When PtIn6Ge2O9 (Fm-3m) (donors: 10, acceptors: 10, bias: 0.3, permittivity: 8.38) is calculated with HSE06 with spin-orbit coupling, the calculated difference between the lowest direct and fundamental band gaps (E$_{dir}$ − E$_g$) is 0.08 eV and the electron density-of-states effective mass on the n side is 0.78 m0.
We ran HSE06 with spin-orbit coupling on RbCuBr2 (C2/c) (donors: 10, acceptors: 10, bias: 0.3) and found that its calculated difference between the lowest direct and fundamental band gaps (E$_{dir}$ − E$_g$) is 0.00 eV and its electron density-of-states effective mass on the n side is 0.33 m0.